{"formula": "wolfram", "sg": "#229", "xc": "optB88-vdW", "DOS near E_F (about ±0.4 eV) [states/eV per atom]": 0.484}
{"formula": "SrAuSi", "sg": "#156", "case": "neutral Si monovacancy (V_{Si}), 54-atom supercell, referenced to the pure elements", "xc": "r2SCAN+D4+SOC", "remark": "doubtful: it includes the strain energy of another functional's geometry", "formation energy [eV]": 1.24}
{"formula": "Cd2Mn3O8", "sg": "#12", "case": "(110) facet, 15.1 Å thick", "xc": "r2SCAN meta-GGA", "remark": "not the ground state", "E_surf [J/m2]": 1.22}
{"formula": "BaSrPdAg", "sg": "#216", "case": "neutral Ag monovacancy (V_{Ag}), 32-atom supercell, referenced to the pure elements", "xc": "r2SCAN meta-GGA", "formation energy [eV]": 0.34}
{"formula": "ScCo2NiC", "sg": "#123", "case": "neutral Co antisite on the Sc site (Co_{Sc}), 30-atom supercell", "xc": "DFT (PBEsol)", "DOS near E_F (about ±0.4 eV) [states/eV per atom]": 0.801, "electron spin polarization in an energy window around E_F [%]": -20.88, "net μ_spin per cell [μ_B]": 3.313, "largest atomic spin magnetic moment [μ_B]": 2.070}
{"formula": "Mg5Zn", "sg": "#155", "xc": "r2SCAN+D3(BJ)", "remark": "doubtful", "DOS near E_F (about ±0.4 eV) [states/eV per atom]": 0.296}
{"formula": "hexagonal magnesium diboride", "case": "Ge atom occupying a Mg lattice site (Ge_{Mg}), on 1 of 8 sublattice sites", "xc": "DFT-LDA", "DOS near E_F (about ±0.4 eV) [states/eV per atom]": 0.220}
{"formula": "MnIr3Al2", "sg": "#123", "case": "neutral Al monovacancy (V_{Al}), 24-atom supercell", "xc": "DFT (PBEsol)", "DOS near E_F (about ±0.4 eV) [states/eV per atom]": 0.545, "electron spin polarization in an energy window around E_F [%]": -1.57, "net μ_spin per cell [μ_B]": 0.454, "largest atomic spin magnetic moment [μ_B]": 3.214}
{"formula": "InGaAl2Sb4", "sg": "#38", "xc": "GW (G0W0@r2SCAN)", "calculated maximum gap around the Fermi energy [eV]": 1.131, "calculated energy separation between the highest filled and lowest empty states [eV]": 1.131}
{"formula": "Pd6Sn2Si", "case": "(10-10)-oriented film, film thickness ~12 Å, plane indexed on the ordered lattice, Ag replacing the outermost Pd atoms", "xc": "DFT (PBEsol)", "calculated electronic band gap [eV]": 0.00}
{"formula": "WSeTe", "sg": "#59", "xc": "r2SCAN+rVV10", "calculated electronic band gap [eV]": 0.98}
{"formula": "VTi3C3N", "sg": "R3m", "case": "(11-20) surface, 7.5 Å film", "xc": "DFT (PBEsol)", "WF [eV]": 3.92}
{"formula": "Sc5Ti3N8", "sg": "#166", "case": "In atom occupying a Sc lattice site (In_{Sc}) (site 1 of 3), 10% In doping", "xc": "r2SCAN meta-GGA", "DOS near E_F (about ±0.4 eV) [states/eV per atom]": 0.261}
{"formula": "HfPd2P2", "sg": "P-3m1", "case": "(11-20) surface, 3.9 Å film", "xc": "PET-MAD-S 1.6 (machine-learned potential)", "E_surf [J/m2]": 1.18}
{"formula": "4H(b)-tantalum(IV) selenide", "case": "N atom occupying a Se lattice site (N_{Se}) (site 1 of 2), on 1 of 24 sublattice sites", "xc": "SCAN+rVV10", "DOS near E_F (about ±0.4 eV) [states/eV per atom]": 0.534}
{"formula": "Ru4Rh5", "sg": "#139", "case": "(110) facet, 11.3 Å thick", "xc": "vdW-DF3-opt1", "DOS near E_F (about ±0.2 eV) [states/eV per atom]": 1.319}